HSE06 hybrid DFT predicts that a substitutional tin impurity at the sulfur site in 2H-moly disulfide has a dNN(Sn–Mo) at q = 0 of 2.93 angstrom, a displacement of Sn from the lattice site in charge state 0 of 0.65 angstrom, a dNN(Sn–Mo) at q = -1 of 2.83 angstrom, a displacement of Sn from the lattice site in charge state -1 of 0.54 angstrom, a dNN(Sn–Mo) at q = -2 of 2.77 angstrom and a displacement of Sn from the lattice site in charge state -2 of 0.48 angstrom.